[DFT (PBE)] orthorhombic ordered Ta0.5Nb0.5C (Pmm2, orthorhombic) (remark: doubtful: it includes the strain energy of another functional's geometry): formation enthalpy = -0.23 eV/atom